DFT results

Crystal, Case, Functional, Remark, Result
a-Y2O3/a-SiO2 interface with a nearby oxygen vacancy, "1.7 Å into the amorphous Y2O3 from interface 1, at a site bonded to 4 Y, Fermi level at the VBM of amorphous Y2O3, against O2 molecules", r²SCAN, one site in one model; not checked against measurements, defect formation energy in charge state +1 3.35 eV; defect formation energy in charge state 0 6.63 eV
"atomic H on the (110) facet of CoAl terminated by both Al and Co, precovered with 6.6 CH3 per square nanometre", 0.91 nm² cell, optB88-vdW//rev-vdW-DF2, the same calculation in rev-vdW-DF2 missed its lab check on clean surfaces, formation energy referenced to gas-phase H2 -0.48 eV; ΔΔE_ads vs. clean surface (positive = weaker binding) 0.20 eV
CH2 adsorbed on Ru(0001) already carrying 5.9 CH3 adsorbates per square nanometre, 1.02 nm² cell, optB88-vdW//rev-vdW-DF2, the same calculation in rev-vdW-DF2 missed its lab check on clean surfaces, formation energy with CH4(g) and H2(g) as reference states 0.71 eV; ΔΔE_ads vs. clean surface (positive = weaker binding) 0.20 eV
a Ge vacancy near the interface of SiO2 on Si0.75Ge0.25(001) strained to Si, "6.1 Å into the Si0.75Ge0.25 from interface 2, at a site bonded to 1 Ge + 3 Si, Fermi level at the VBM of Si0.75Ge0.25, against Ge", HSE, one site in one model; a nearby site is lower; a lower state of another sort isn't counted; not checked against measurements, defect formation energy in charge state +1 3.86 eV; defect formation energy in charge state 0 3.85 eV
interstitial O near the interface of amorphous ZrO2 on amorphous Al2O3, "4.4 Å into the amorphous ZrO2 from interface 2, bonded to 2 O + 1 Zr at charge +2, bonded to 3 Zr at charge -2, Fermi level at the VBM of amorphous ZrO2, against O2 molecules", HSE, one site in one model; includes a wider rearrangement of the stack; the defect moves or rebonds away from this site; its depth differs with its charge; not checked against measurements, defect formation energy in charge state -2 4.45 eV
F on O's site in amorphous InGaZnO4 of low density (5.53 g/cm³), "at an O site originally bonded to Zn at 1.82 Å, Ga at 1.90 Å, In at 2.21 Å, In at 2.49 Å, Fermi level at the conduction band minimum, against ½F2 and ½O2", HISS, a learned potential made the glass; not checked against measurements; one site in one model, formation energy in charge state +1 0.32 eV
"interstitial O near a-SiO2 on a-InGaZnO4, model 2", "0.4 Å into the amorphous SiO2 from interface 2, bonded to 2 O at charge +2, bonded to 1 Si + 2 Zn at charge -2, Fermi level at the VBM of amorphous InGaZnO4, against O2 molecules", HSE, one site in one model; includes a wider rearrangement of the stack; not checked against measurements, defect formation energy in charge state -1 3.01 eV
AlCl4 adsorbate on the Al/Ru-terminated RuAl(110) facet, -, rev-vdW-DF2, "this method missed its lab check; some starts fell apart, so it may be short-lived", formation energy referenced to solid Al and gas-phase HCl and H2 -6.16 eV
P vacancy point defect near the junction of InP(001) and In0.5Ga0.5As lattice-coherent with it in the plane, "2.3 Å into the InP from interface 1, at a site bonded to 4 In, Fermi level at the VBM of In0.5Ga0.5As, against black P", r²SCAN, one site in one model; not checked against measurements, defect formation energy in charge state +3 3.45 eV; defect formation energy in charge state +2 3.17 eV; defect formation energy in charge state +1 2.47 eV; defect formation energy in charge state 0 2.86 eV; defect formation energy in charge state -1 3.15 eV
Al(CH3CH(CH2)CH3) adsorbed on Al/Cu-terminated θ-CuAl2(101), -, r2SCAN+rVV10//rev-vdW-DF2, the same calculation in rev-vdW-DF2 missed its lab check, formation energy referenced to solid Al and gas-phase CH4 and H2 2.17 eV
SiH2F adsorbed on Co/Si-terminated CoSi2(110), -, optB88-vdW//rev-vdW-DF2, the same calculation in rev-vdW-DF2 missed its lab check, "formation energy referenced to gas-phase HF, SiH4 and H2 -2.13 eV"
CH2CH2I adsorbed on Mo(110) already carrying 10.7 CO adsorbates per square nanometre, 1.12 nm² cell, rev-vdW-DF2, this method missed its lab check on clean surfaces, "formation energy referenced to gas-phase CH4, HI and H2 2.12 eV"
vacant Si site near the interface of SiO2 on 4H-SiC(11-20), "2.3 Å into the 4H-SiC from interface 1, at a site bonded to 4 C, Fermi level at the VBM of 4H-SiC, against Si", r²SCAN, one site in one model; the defect moves or rebonds away from this site; its rebonding leaves an atom further out short of a bond; not checked against measurements, defect formation energy in charge state +2 4.46 eV; defect formation energy in charge state +1 5.20 eV
near-interface Zn_Al in an a-Al2O3/a-InGa3Zn2O8 stack, "1.3 Å into the amorphous Al2O3 from interface 2, at a site bonded to 4 O, Fermi level at the VBM of amorphous InGa3Zn2O8, against hcp Zn and fcc Al", r²SCAN, one site in one model; a charge may be bound only by the small cell; not checked against measurements, defect formation energy in charge state 0 5.96 eV
interstitial H near the interface of Al2O3 on cation-terminated In0.5Ga0.5As(001), "0.6 Å into the amorphous Al2O3 from interface 1, the upper cation-terminated (001) face of In0.5Ga0.5As against Al2O3, bonded to 1 O at charge +1, bonded to 1 O at charge -1, Fermi level at the VBM of In0.5Ga0.5As, against H2 molecules", HSE, one site in one model; not checked against measurements, defect formation energy in charge state +1 -0.69 eV
K interstitial defect near the interface between SiO2 and the underlying Si3N4, "2.6 Å into the amorphous SiO2 from interface 2, bonded to 7 O at charge +1, Fermi level at the VBM of amorphous Si3N4, against bcc K", HISS, one site in one model; a hybrid's energy for a metal is a doubtful reference; not checked against measurements, defect formation energy in charge state +1 -4.25 eV
Ga_i near the a-Al2O3/a-InGaZn4O7 interface, "1.0 Å into the amorphous InGaZn4O7 from interface 1, bonded to 5 O at charge +3, bonded to 3 O + 1 Zn at charge +1, Fermi level at the VBM of amorphous InGaZn4O7, against α-Ga", r²SCAN, one site in one model; includes a wider rearrangement of the stack; the defect moves or rebonds away from this site; not checked against measurements, defect formation energy in charge state +3 -5.24 eV; defect formation energy in charge state +2 -2.41 eV; defect formation energy in charge state +1 -1.16 eV
Mo vacancy near the amorphous SiO2/monolayer MoS2 interface, "3.1 Å into the monolayer MoS2 from interface 2, at a site bonded to 6 S, Fermi level at the VBM of monolayer MoS2, against bcc Mo", HISS, one site in one model; includes a wider rearrangement of the stack; not converged with the cell's size; a hybrid's energy for a metal is a doubtful reference; not checked against measurements, defect formation energy in charge state +1 7.61 eV
"one added water molecule, intact or split into two hydroxyls, in amorphous Ga-Zn oxide (Ga:Zn = 2:1)", "at a site beside a void where it rests at charge 0 as a whole molecule, with O bonded to Zn at 2.05 Å, Fermi level at the conduction band minimum, against water vapour", r²SCAN, "a learned potential made the glass; not checked against measurements, and a related check on crystals missed; without dispersion; one site in one model", formation energy in charge state 0 -0.90 eV
interstitial O near the interface of SiO2 on the polar faces of Al0.25Ga0.75N, "0.4 Å into the amorphous SiO2 from interface 2, the N face, (000-1), of Al0.25Ga0.75N against SiO2, bonded to 1 N + 1 Si at charge +1, bonded to 1 Al + 1 Ga + 1 Si at charge -2, Fermi level at the VBM of Al0.25Ga0.75N, against O2 molecules", HSE, one site in one model; not checked against measurements, defect formation energy in charge state 0 -0.04 eV; defect formation energy in charge state -1 3.56 eV
SiN(CH3)2 adsorbed on Ru/Si-terminated CsCl-type RuSi(110) precovered with 6.2 C per nm², 0.97 nm² cell, rev-vdW-DF2, "this method missed its lab check on clean surfaces; the surface itself rearranges; the layer rearranges into a higher form than its reference, and a lower one may exist; an adsorbed state may be short-lived; may include a further rebuilding of the surface", "ΔE_form (ref. CH4(g), NH3(g), SiH4(g), H2(g)) 1.20 eV; ΔΔE_ads vs. clean surface (positive = weaker binding) 0.86 eV"
"atomic H on the (111) facet of NiSi terminated by both Ni and Si, precovered with 8.6 CO per square nanometre", 1.16 nm² cell, rev-vdW-DF2, this method missed its lab check on clean surfaces; the surface itself rearranges, formation energy referenced to gas-phase H2 -0.38 eV; ΔΔE_ads vs. clean surface (positive = weaker binding) 0.22 eV
a-La2O3/a-SiO2 interface with a nearby oxygen vacancy, "4.1 Å into the amorphous La2O3 from interface 1, at a site bonded to 4 La, Fermi level at the VBM of amorphous La2O3, against O2 molecules", r²SCAN, one site in one model; not checked against measurements, defect formation energy in charge state +1 2.81 eV
near-interface Zn_Hf in an a-HfO2/a-InGaZnO4 stack, "0.5 Å into the amorphous HfO2 from interface 2, at a site bonded to 8 O, Fermi level at the VBM of amorphous InGaZnO4, against hcp Zn and hcp Hf", r²SCAN, one site in one model; not converged with the cell's size; not checked against measurements, defect formation energy in charge state 0 9.61 eV
a-In-Hf-O (In:Hf = 5:1) containing an H_i defect, "mean over sites, Fermi level at the conduction band minimum, against ½H2", HSE06 (relaxed in HSE06), a learned potential made the glass; not checked against measurements, "formation energy in charge state +1 -0.63 eV; defect formation energy for q = -1, with only the hydride counted at q = -1 1.09 eV"
atomic N surface species on the Al-terminated (10-11) face of Ni2Al3, -, r2SCAN+rVV10//rev-vdW-DF2, the same calculation in rev-vdW-DF2 missed its lab check, formation energy with NH3(g) and H2(g) as reference states -1.39 eV
"O_i defect in amorphous In-Ga-Zn oxide, cation ratio In:Ga:Zn = 1:3:2", "at a site where it rests at charge 0 as a peroxide ion, with O bonded to Ga at 1.88 Å, Zn at 2.05 Å, and O bonded to Zn at 2.13 Å, In at 2.21 Å, Fermi level at the conduction band minimum, against ½O2", HSE, "a learned potential made the glass; not checked against measurements, and a related check on crystals missed; a single hole may be bound too weakly; one site in one model", formation energy in charge state -1 0.22 eV
Ti(CH3NCH2)(N(CH3)2)Cl2 adsorbed on Si-terminated C49-TiSi2(021) (axes a < c < b), -, RPBE//rev-vdW-DF2, the same calculation in rev-vdW-DF2 missed its lab check, "formation energy relative to Ti(s), CH4(g), NH3(g), HCl(g) and H2(g) 1.77 eV"
Ga vacancy near the Si3N4 interface on both polar faces of Al0.25Ga0.75N, "5.8 Å into the Al0.25Ga0.75N from interface 1, the metal face, (0001), of Al0.25Ga0.75N against Si3N4, at a site bonded to 4 N, Fermi level at the VBM of Al0.25Ga0.75N, against α-Ga", HSE, one site in one model; a hybrid's energy for a metal is a doubtful reference; not checked against measurements, defect formation energy in charge state 0 7.84 eV; defect formation energy in charge state -1 9.44 eV; defect formation energy in charge state -2 11.40 eV; defect formation energy in charge state -3 13.84 eV
Ga on As's site near the interface of HfO2 on GaAs(110), "1.1 Å into the GaAs from interface 1, the upper (110) face of GaAs against HfO2, at a site bonded to 3 Ga + 1 Hf, Fermi level at the VBM of GaAs, against α-Ga and grey As", HSE, one site in one model; not converged with the cell's size; a hybrid's energy for a metal is a doubtful reference; not checked against measurements, defect formation energy in charge state -1 2.64 eV; defect formation energy in charge state -2 3.68 eV
"Cl_i defect in amorphous In-Ga-Zn oxide, cation ratio In:Ga:Zn = 1:4:1", "at a site where it rests at charge -1 as a chloride ion, with Cl bonded to Zn at 2.24 Å, Zn at 2.50 Å, Fermi level at the conduction band minimum, against ½Cl2", r²SCAN, a learned potential made the glass; not checked against measurements; one site in one model, formation energy in charge state -1 -1.78 eV
atomic Rh adsorbed on Al/Rh-terminated RhAl(110) precovered with 11.9 Al per nm², 1.01 nm² cell, rev-vdW-DF2, this method missed its lab check on clean surfaces, formation energy relative to Rh(s) -2.13 eV; ΔΔE_ads vs. clean surface (positive = weaker binding) -3.16 eV